C12H16ClN in P21 / r2SCAN+rVV10 / occupation n_2p per C atom: 2.9 / mean energy of the filled carbon 2p states measured from the valence band edge: -4.05 eV / occupation n_1s per H atom: 0.7 / mean energy of the filled hydrogen 1s states measured from the valence band edge: -5.23 eV / occupation n_2p per N atom: 3.5 / mean energy of the filled nitrogen 2p states measured from the valence band edge: -6.98 eV
K3TlU2Se6 in C2/m / r2SCAN+rVV10 / occupation n_5f per U atom: 2.9 / mean energy of the filled uranium 5f states measured from the valence band edge: -0.70 eV / occupation n_4p per Se atom: 4.6 / mean energy of the filled selenium 4p states measured from the valence band edge: -2.25 eV